Calculated properties

formula & space group & functional & ρ × λ (worst axis) [×10⁻¹⁶ Ω m²] \\
\hline
intermetallic CaPd$_{4}$Zn$_{8}$ & I4/mmm, tetragonal & r²SCAN & 20.4 \\